Task: estimate the r2SCAN meta-GGA result for Ta4Mo9As4 in C2/m (no spin).
Answer: E<sub>f</sub> -0.2 eV per atom

Q: What does r2SCAN+rVV10 give for the (010) surface of TiS5 in Cmcm?
A: The surface formation energy is 0.2 J m⁻².

Task: estimate the r2SCAN meta-GGA result for TaGaZn<sub>2</sub>N<sub>4</sub> in Pbca.
Answer: G-modulus 67 GPa and elastic modulus 178 GPa

When the (110) surface of ZnTe (F-43m) is measured, the surface energy is 0.56 J/m² ((110) face, fracture energy, fracture experiments).
Task: estimate the r2SCAN meta-GGA result for the zinc telluride(110) surface.
Answer: surface formation energy 0.3 J m⁻²

Task: estimate the r2SCAN meta-GGA result for ordered Ti<sub>3</sub>In<sub>0.5</sub>Ga<sub>0.5</sub> in Pm-3.
Answer: D<sub>calc</sub> 5.71 g cm⁻³, energy above the convex hull of competing phases 28 meV per atom, cohesive energy per atom 4.41 eV per atom and electronic DOS g(E<sub>F</sub>) 1.07 per eV per atom

Task: estimate the r2SCAN+U+rVV10 result for the Cr<sub>3</sub>H<sub>3</sub>SiCO<sub>6</sub>(0001) surface in P-3.
Answer: ionization potential (IP) 5.9 eV

Task: estimate the r2SCAN meta-GGA result for BeB<sub>2</sub>O<sub>4</sub> in R-3.
Answer: D<sub>calc</sub> 3.16 g cm⁻³, energy above the convex hull of competing phases -14 meV per atom and cohesive energy per atom 6.60 eV per atom

Q: What does r2SCAN meta-GGA give for FeIrSi in Pnma?
A: The atomic volume is 14 Å³ per atom.

Q: What does r2SCAN+rVV10 give for PaY<sub>2</sub>KO<sub>6</sub> in P-3m1?
A: The D<sub>calc</sub> is 6.25 g cm⁻³, the energy above the convex hull of competing phases is 71 meV per atom and the cohesive energy per atom is 6.96 eV per atom.

Q: What does r2SCAN+rVV10 give for LaBaH<sub>3</sub>O in P4/nmm?
A: The bulk modulus B is 54 GPa.

Q: What does r2SCAN+rVV10 give for Re<sub>2</sub>NiZn<sub>2</sub>TeO<sub>14</sub> in P-3?
A: The G-modulus is 37 GPa and the elastic modulus is 93 GPa.

In the lab, AlN (P63mc) shows a band gap of 6.23 eV (wurtzite, direct) and a density of 3.2 g/cm³ (wurtzite, technical-grade ceramic, approximate guide value).
Task: estimate the HSEsol result for aluminium nitride.
Answer: calculated direct band gap 5.67 eV, D<sub>calc</sub> 3.32 g cm⁻³ and energy above the convex hull of competing phases -1595 meV per atom

Task: estimate the r2SCAN meta-GGA result for In<sub>2</sub>PdSr in Cmcm.
Answer: E<sub>f</sub> -0.7 eV per atom

Task: estimate the PET-MAD corrected by r2SCAN+U, by classical dynamics result for V<sub>4</sub>Cu<sub>2</sub>O<sub>11</sub> in C2/m (element: Cu, temperature: 600, vacancies: 4).
Answer: base-10 logarithm of the copper ion conductivity (or its upper limit) at 600 K with 4% vacancies on the copper sublattice from molecular dynamics using a DFT-corrected interatomic potential -1.58 S/cm and Arrhenius barrier E<sub>act</sub> for Cu diffusion at a vacancy fraction of 4% on Cu sites, by MD with a DFT-corrected force field 0.10 eV

Task: estimate the a learned potential, on a structure that the potential relaxed and DFT didn't result for Sr4C7 in I-42d.
Answer: equilibrium volume V<sub>0</sub> from ML force field relaxation only (no DFT relaxation) 17.79 Å³ per atom, E<sub>f</sub> (MLIP energy and geometry, not DFT-relaxed) -0.117 eV per atom and ML-potential decomposition energy (negative if stable, structure relaxed by the potential and not by DFT) 71 meV per atom

Q: What does r2SCAN meta-GGA give for ZnRu<sub>2</sub>Sc<sub>3</sub>N in Fd-3m?
A: The atomic volume is 15 Å³ per atom.

Task: estimate the r2SCAN+rVV10 result for LuAcS3 in Pnma.
Answer: D<sub>calc</sub> 7.00 g cm⁻³, energy above the convex hull of competing phases 19 meV per atom and cohesive energy per atom 6.01 eV per atom

Q: What does band alignment (HSE06, as a correction to r2SCAN+rVV10) give for the (100) surface plane of triclinic HInO5Se in P-1 (against: Si) (remark: about 0.9 eV less on a face of like energy)?
A: The HSE06 valence band offset E<sub>v</sub>(Si) − E<sub>v</sub>(material) is 5.28 eV.

Task: estimate the r2SCAN meta-GGA result for ThCr2Si2-type Co2Si2Sm.
Answer: mean formation energy of a set of vacancies 2.36 eV

Q: What does B3LYP give for Zn<sub>8</sub>Be<sub>8</sub>Ge<sub>15</sub>RuN<sub>32</sub> in P-4?
A: The atomic volume is 11 Å³ per atom.

Q: What does r2SCAN meta-GGA give for the Ir<sub>2</sub>Si(11-20) surface in R-3m?
A: The surface formation energy is 1.5 J m⁻².

Q: What does r2SCAN+U give for Mn<sub>3</sub>Dy<sub>2</sub>Sb<sub>3</sub>O<sub>14</sub> in C2/m?
A: The atomic volume is 12 Å³ per atom.

Task: estimate the r2SCAN meta-GGA result for Sc9Hg4B16 in P-6m2.
Answer: magnetization M 0.0 μB per atom

Task: estimate the HSE06 hybrid DFT result for ordered Cs<sub>0.4</sub>Li<sub>1.6</sub>Se<sub>0.6</sub>S<sub>0.4</sub> in I4/mmm.
Answer: calculated VBM–CBM gap 3.3 eV

Task: estimate the r2SCAN meta-GGA result for Hf<sub>9</sub>Si<sub>8</sub>N<sub>16</sub> in P6<sub>3</sub>/mcm.
Answer: atomic volume 12 Å³ per atom

Task: estimate the r2SCAN meta-GGA result for Zn<sub>2</sub>CuSc<sub>3</sub>N in Fd-3m.
Answer: bulk modulus B 113 GPa

Q: What does r2SCAN meta-GGA give for NiSiO3 in P21/c?
A: The atomic volume is 10 Å³ per atom.

Task: estimate the r2SCAN meta-GGA result for the ZnCu<sub>2</sub>GeSe<sub>2</sub>S<sub>2</sub>(010) surface in Pmn2<sub>1</sub>.
Answer: ionization potential (IP) 5.0 eV

Q: What does r2SCAN meta-GGA give for VTiCuS<sub>4</sub> in Pmma?
A: The D<sub>calc</sub> is 3.94 g cm⁻³, the energy above the convex hull of competing phases is -5 meV per atom and the cohesive energy per atom is 4.78 eV per atom.

Q: What does r2SCAN meta-GGA give for Ru<sub>4</sub>Tc<sub>4</sub>WTi<sub>4</sub>Sc<sub>3</sub> in Fm-3m?
A: The D<sub>calc</sub> is 8.90 g cm⁻³, the cohesive energy per atom is 6.06 eV per atom and the electronic DOS g(E<sub>F</sub>) is 0.826 per eV per atom.

Q: What does r2SCAN meta-GGA give for the Zn<sub>4</sub>PS<sub>2</sub>Cl(101) surface in I-42m (remark: may be polar)?
A: The surface formation energy is 0.6 J m⁻².

Q: What does r2SCAN meta-GGA give for Zr<sub>11</sub>Hf<sub>24</sub>Bi<sub>2</sub>Ge<sub>11</sub>O<sub>96</sub> in P1?
A: The E<sub>f</sub> is -3.2 eV per atom.